Calculated properties

amorphous hafnium zirconium lanthanum magnesium oxynitride (Hf0.38Zr0.29La0.21Mg0.12O0.888N0.592) by r2SCAN+rVV10 (remark: a learned potential made the glass) -> harmonic specific heat at 100 K 0.140 J/(g K), harmonic specific heat at 150 K 0.207 J/(g K), harmonic specific heat at 200 K 0.258 J/(g K), harmonic specific heat at 250 K 0.296 J/(g K), harmonic specific heat at 300 K 0.323 J/(g K), harmonic specific heat at 400 K 0.357 J/(g K)